Computed values

1. PdTiZr (space group I4mm, no. 107), (110) surface, slab thickness = 11.2 Å: PBEsol E_vac − EF 3.93 eV